Calculated properties

Crystal	Theory	Mo–Cl bond distance (reacting bond, first reactant) [Å]	Mo-Cl Mayer BO (reacting bond, reactant 1)	Mo Hirshfeld charge (first reactant) [e]
insertion MoCl5(g) + SiF2(g) → Mo(SiClF2)Cl4(g)	ωB97X-D3(BJ)	2.28	1.13	0.65